Calculated properties

Calculations on W3Ta2Mo7 [Immm] with r2SCAN meta-GGA yield a mean bond length at the Ta site for 8-fold coordination of 2.759 Å.
With r2SCAN meta-GGA, we obtain for Ta₄NbMo [Amm2] a mean bond length at the Ta site for 8-fold coordination of 2.846 Å.